Simulation summary

r2SCAN-D4//ωB97X-D3(BJ) predicts that gaseous YCl2(NHMe) (name: dichloro(methylamido)yttrium) (remark: not checked against measurements) has an ionization energy without geometry relaxation of 8.86 eV, an AIE of 8.12 eV, an electron affinity (vertical) of 0.93 eV, an AEA of 1.05 eV and a negative-ion vertical detachment energy of 1.20 eV. ωB97M-V//ωB97X-D3(BJ) gives gaseous ReO2F3 (name: trifluorodioxorhenium) (remark: not checked against measurements) an ionization energy without geometry relaxation of 13.54 eV, an AIE of 12.81 eV, an electron affinity (vertical) of 2.71 eV, an AEA of 3.21 eV and a negative-ion vertical detachment energy of 3.87 eV. r2SCAN-D4//ωB97X-D3(BJ) gives gaseous TiEtCl (name: chloro(ethyl)titanium) (remark: not checked against measurements; not a one-electron transition, so may not be a spectrum's first strong band) an ionization energy without geometry relaxation of 7.06 eV. CCSD(T)//ωB97X-D3(BJ) predicts that gaseous HNMe2 (name: dimethylamine) has an ionization energy without geometry relaxation of 9.01 eV and an AIE of 8.29 eV. PBE0-D3(BJ)//ωB97X-D3(BJ) gives gaseous CoHCl2 (name: dichlorohydridocobalt) (remark: not checked against measurements) an ionization energy without geometry relaxation of 10.15 eV, an IP_ad (cation rearranges during geometry optimization) of 8.12 eV, an electron affinity (vertical) of 2.44 eV and an AEA of 3.25 eV. PBE0-D3(BJ)//ωB97X-D3(BJ) gives gaseous GaCl2 (name: gallium dichloride) (remark: not checked against measurements) an ionization energy without geometry relaxation of 9.34 eV, an AIE of 8.18 eV, an electron affinity (vertical) of 2.33 eV, an AEA of 2.98 eV and a negative-ion vertical detachment energy of 3.53 eV. CCSD(T)//ωB97X-D3(BJ) predicts that gaseous NiFCl (name: chlorofluoronickel) (remark: not checked against measurements) has an ionization energy without geometry relaxation of 11.83 eV, an electron affinity (vertical) of 2.64 eV, an AEA of 2.68 eV and a negative-ion vertical detachment energy of 2.95 eV. PBE0-D3(BJ)//ωB97X-D3(BJ) predicts that gaseous Cu(acac)(PF3) (name: (acetylacetonato)(trifluorophosphine)copper) (remark: not checked against measurements) has an ionization energy without geometry relaxation of 8.29 eV, an AIE of 7.88 eV, an AEA of 0.38 eV and a negative-ion vertical detachment energy of 3.05 eV. B2GP-PLYP-D3(BJ)//ωB97X-D3(BJ) gives gaseous GeF4(PH3) (name: tetrafluoro(phosphine)germanium) (remark: not checked against measurements) an ionization energy without geometry relaxation of 11.59 eV, an adiabatic IE to a weakly bound cationic complex of fragments of 9.51 eV, an EA_ad (anion is a loosely bound fragment complex) of 1.44 eV and a VDE of the anionic complex of weakly interacting fragments of 3.84 eV. B2GP-PLYP-D3(BJ)//ωB97X-D3(BJ) predicts that gaseous Si(OH)2(OEt) (name: ethoxodihydroxosilicon) (remark: not checked against measurements) has an ionization energy without geometry relaxation of 7.87 eV, an AIE of 6.31 eV, an electron affinity (vertical) of 0.54 eV, an AEA of 1.28 eV and a negative-ion vertical detachment energy of 2.29 eV. ωB97M-V//ωB97X-D3(BJ) predicts that gaseous MoOCl3 (name: trichlorooxomolybdenum) (remark: not checked against measurements) has an ionization energy without geometry relaxation of 9.19 eV, an AIE of 8.84 eV, an electron affinity (vertical) of 2.68 eV, an AEA of 3.24 eV and a negative-ion vertical detachment energy of 3.65 eV. CCSD(T)//ωB97X-D3(BJ) gives gaseous EtNH2 (name: ethylamine) an ionization energy without geometry relaxation of 9.55 eV and an AIE of 8.84 eV. ωB97M-V//ωB97X-D3(BJ) predicts that gaseous GaH(NH2)2 (name: diamidohydridogallium) has an ionization energy without geometry relaxation of 9.19 eV. ωB97M-V//ωB97X-D3(BJ) gives gaseous Ge(SiH3)3 (name: tris(silyl)germanium) (remark: not checked against measurements) an ionization energy without geometry relaxation of 7.60 eV, an AIE of 7.03 eV, an electron affinity (vertical) of 1.62 eV, an AEA of 2.55 eV and a negative-ion vertical detachment energy of 3.42 eV. B2GP-PLYP-D3(BJ)//ωB97X-D3(BJ) gives gaseous Ni(N2) (name: (dinitrogen)nickel) (remark: not checked against measurements) an ionization energy without geometry relaxation of 8.15 eV, an AIE of 7.95 eV and a VDE of the anionic complex of weakly interacting fragments of 1.23 eV. PBE0-D3(BJ)//ωB97X-D3(BJ) gives gaseous Zr(NMe2)2 (name: bis(dimethylamido)zirconium) (remark: not checked against measurements; a ground state's spin is unsure; not a one-electron transition, so may not be a spectrum's first strong band) an ionization energy without geometry relaxation of 5.56 eV.